Computed values

When the (110) surface of Ti3Fe2Ga [P4/mmm] (8.2 Å film) is calculated with LDA, the calculated band gap is 0.00 eV. When Mn2Co3Ge(10-10) [P-3m1] (6.9 Å film) is calculated with HSE06, the calculated band gap is 0.00 eV. When ZrTi2Ni9 [R-3m] is calculated with HSE12s, the calculated band gap is 0.00 eV. We ran HSE06 on the (11-20) face of potassium hexafluoroarsenate(V) [R-3m] (3.7 Å film) and found that its calculated band gap is 8.58 eV.